| Compound | Functional | Valence-band edge of the film above that of the substrate [eV] | Conduction-band edge of the film above that of the substrate [eV] |
|---|---|---|---|
| R-3m BaTiF6(11-20) on P63/mmc GaS(0001) | r2SCAN+rVV10 with HSE06 band edges | -4.56 | -0.200 |